First-principles data

We ran vdW-DF3-opt2 on dolerophanite (Cu₂O(SO₄)) and found that its enthalpy of formation is -1.01 eV per atom. Experiment gives Cu2O(SO4) (C2/m) a formation enthalpy of -927.6 kJ/mol (298 K).